At the GGA-PBEsol level, In₆GaAlN₈ (P3m1, No. 156) (+2.4% biaxial strain in the (0001) plane, other dimensions held) (remark: doubtful: the gap is so narrow that the bands may be inverted) shows an average electron effective mass of 0.03 m_e.
At the optPBE-vdW level, Mo3GeSi5 (I4mm) (-1% biaxial strain in the (110) plane) shows a D(E) averaged from about 0.2 eV below to about 0.2 eV above E_F of 0.090 states/eV per atom, a strain energy E_s of 4.347 meV/atom and an average in-plane stress (tensile positive) of -5.003 GPa.
At the LDA level, Ga₃N₂As (I4̄m2, No. 119) shows an elastic-constant Debye temperature T_D of 437.1 K.
According to r²SCAN, UIrSi2 (Immm) has a D(E) averaged from about 0.4 eV below to about 0.4 eV above E_F of 0.685 states/eV per atom, a spin polarisation in the vicinity of the Fermi level of 46.87 % and a highest spin magnetic moment among all atomic sites of 2.231 μ_B.
At the PET-MAD-S 1.6 (machine-learned potential) level, Ni3C (P6322) (+2.25% biaxial strain in the (10-10) plane) shows a volume per atom of 10 Å3/atom.
At the GGA-PBEsol level, InGaAl3Sb5 (R3m) (-3% biaxial strain in the (0001) plane) shows a volume per atom of 29 Å3/atom.
According to HSE, CdIn₂SiO₆ (R3, No. 146) (R3 order with 38% unlike pairs) has an enthalpy of formation of -1.8 eV atom⁻¹.
At the HSE level, AlPO2Se2 (P1) shows a mass density of 3.163 g/cm³, an average nearest-neighbor distance of 1.794 Å, an a-axis length of 5.161 Å, a unit-cell edge length b of 5.653 Å, a lattice parameter c of 5.728 Å and a mean O-site bond distance (CN = 2) of 1.649 Å.